With r2SCAN with HSE06 band edges, we obtain for F(O) in pseudowollastonite-type strontium metasilicate (crystallographic site 8f, atomic coordinates (0.22, 0.41, 0.38)) a transition level above valence band (+1/-1) of 4.97 eV and a transition level below conduction band (+1/-1) of 1.45 eV. With DFT (r2SCAN), we obtain for the (001) facet of triclinic RbC₂N₇O₆ in P-1 (terminated by O over N) a surface energy of 0.0 J/m2. Calculations on the (0001) surface of HfMnSb2 in P-3m1 (ending in half a plane of Mn over Sb) with DFT (r2SCAN) yield a tensile surface stress averaged over directions of -0.1 N/m. With r2SCAN+rVV10, we obtain for Ag2SbF8 in C2/m a formation energy of -2.0 eV/atom.